B₃N₄Sc (space group Imm2, no. 44) by PBE+D3(BJ) => ΔE_f -0.45 eV atom⁻¹